Within MACE-MPA-0 (machine-learned potential), cubic SrZrO3 is found to have a lowest zone-centre optic mode frequency (negative when imaginary) of -81.69 1/cm.
Al2 As3 Ga1 In3 Sb3 (Cm) was studied in PET-MAD-S 1.6 (machine-learned potential), where its lowest zone-centre optic mode frequency (negative when imaginary) equals 47.06 1/cm.
hcp La (P63/mmc) (-0.8% biaxial strain in the (0001) plane) was studied in revPBE+D3(BJ), where its lowest zone-centre optic mode frequency (negative when imaginary) equals 19.91 1/cm.
Within MACE-MPA-0 (machine-learned potential), HfGeO4 (Pmmm) is found to have a lowest zone-centre optic mode frequency (negative when imaginary) of 61.20 1/cm.